Calculated properties

Calculations on bulk cubic P-43m HfO2 with r2SCAN+rVV10 (remark: not checked against measurements) yield a volume per cation of 32.45 Å³ and an energy relative to the bulk monoclinic (P21/c) phase of 152.1 meV per cation.